Computed values

intermetallic Co3Pd (space group Pmm2) was studied in DFT (LDA), where its cell parameter a equals 2.540 angstrom, its b equals 4.031 angstrom, its lattice constant c equals 4.383 angstrom, its density equals 10.48 g/cc and its average nearest-neighbour interatomic distance equals 2.446 angstrom.
intermetallic IrCu2Al (space group R3m) (at 7.5 GPa) was studied in DFT (r2SCAN), where its cell parameter a equals 4.074 angstrom, its lattice constant c equals 20.58 angstrom, its density equals 11.66 g/cc, its average nearest-neighbour interatomic distance equals 2.436 angstrom, its shortest Al nearest-neighbour distance equals 2.420 angstrom and its longest center-to-vertex distance in the Al coordination polyhedron equals 2.898 angstrom.
Within DFT (LDA), Pb2Ge2Se3Te3 (space group Cm) (+1.5% uniaxial strain along [010]) is found to have a cell parameter a of 18.74 angstrom, a b of 4.116 angstrom, a lattice constant c of 7.042 angstrom, a density of 7.429 g/cc, an average nearest-neighbour interatomic distance of 2.755 angstrom and a shortest Te nearest-neighbour distance of 2.753 angstrom.
Within DFT (PBEsol), the yttrium bismuth oxide Y2BiO2 (space group I4/mmm) (+0.75% biaxial strain in the (001) plane) is found to have a cell parameter a of 3.866 angstrom, a lattice constant c of 13.28 angstrom, a density of 7.006 g/cc, an average nearest-neighbour interatomic distance of 2.479 angstrom, a shortest Y nearest-neighbour distance of 2.215 angstrom and a longest center-to-vertex distance in the Y coordination polyhedron of 2.215 angstrom. Experiment gives unstrained Y2BiO2 (ThCr2Si2 type, I4/mmm) a = 3.873, c = 13.264 Å (polycrystal, nominal O content x = 1.6, excess interstitial O, powder XRD Rietveld).
Within DFT (PBE), the platinum nickel germanide PtNi3Ge4 (space group Pm) (+4.5% biaxial strain in the (001) plane) is found to have a cell parameter a of 5.713 angstrom, a b of 3.721 angstrom, a lattice constant c of 5.667 angstrom, a density of 9.121 g/cc, an average nearest-neighbour interatomic distance of 2.418 angstrom and a shortest Ge nearest-neighbour distance of 2.359 angstrom.
ordered In0.5Ga0.5S0.125Se0.875 (space group P3m1) was studied in r2SCAN+D3(BJ), where its cell parameter a equals 3.860 angstrom, its lattice constant c equals 32.95 angstrom, its density equals 5.167 g/cc, its average nearest-neighbour interatomic distance equals 2.529 angstrom, its shortest Se nearest-neighbour distance equals 2.488 angstrom and its longest center-to-vertex distance in the Se coordination polyhedron equals 2.609 angstrom.
Within DFT (PBE), wurtzite BeTe (space group P63mc) (-3.6% biaxial strain in the (0001) plane) is found to have a cell parameter a of 3.850 angstrom, a lattice constant c of 6.670 angstrom, a density of 5.300 g/cc, an average nearest-neighbour interatomic distance of 2.392 angstrom, a shortest Te nearest-neighbour distance of 2.392 angstrom and a longest center-to-vertex distance in the Te coordination polyhedron of 2.451 angstrom. In the lab, unstrained BeTe (zincblende, F-43m) shows a density of 5.09 g/cm³ (calculated density).
CoCu (space group P63/mmc) was studied in DFT (r2SCAN), where its cell parameter a equals 2.475 angstrom, its lattice constant c equals 8.490 angstrom, its density equals 9.034 g/cc and its average nearest-neighbour interatomic distance equals 2.475 angstrom.
Within DFT (PBE), the copper zinc tin sulfide Cu2ZnSnS4 (space group I-42m) (-3% uniaxial strain along [001]) is found to have a cell parameter a of 5.530 angstrom, a lattice constant c of 10.64 angstrom, a density of 4.483 g/cc, an average nearest-neighbour interatomic distance of 2.341 angstrom, a shortest Zn nearest-neighbour distance of 2.371 angstrom and a longest center-to-vertex distance in the Zn coordination polyhedron of 2.371 angstrom. In experiments on unstrained Cu2ZnSnS4 (kesterite, I-42m), a = 5.427, c = 10.848 Å (powder, X-ray diffraction) and the density is 4.54 g/cm³ (powder, measured density, not X-ray, direct density measurement).
WGa2B2 (space group Imm2) (-1.6% biaxial strain in the (100) plane) was studied in DFT (PBE), where its cell parameter a equals 3.274 angstrom, its b equals 6.997 angstrom, its lattice constant c equals 5.493 angstrom, its density equals 9.103 g/cc, its average nearest-neighbour interatomic distance equals 2.042 angstrom and its shortest B nearest-neighbour distance equals 1.703 angstrom.
Within DFT (PBEsol), Zn3InAlO6 (space group R3m) (+2% uniaxial strain along [0001]) is found to have a cell parameter a of 3.230 angstrom, a lattice constant c of 42.11 angstrom, a density of 5.682 g/cc, an average nearest-neighbour interatomic distance of 1.963 angstrom, a shortest Zn nearest-neighbour distance of 1.972 angstrom and a longest center-to-vertex distance in the Zn coordination polyhedron of 1.984 angstrom.
Within DFT (PBE), the barium lead zirconium oxide BaPbZr2O6 (space group Pmm2) (-3% biaxial strain in the (010) plane) is found to have a cell parameter a of 4.079 angstrom, a b of 8.574 angstrom, a lattice constant c of 4.120 angstrom, a density of 7.179 g/cc, an average nearest-neighbour interatomic distance of 2.177 angstrom and a shortest Ba nearest-neighbour distance of 2.866 angstrom.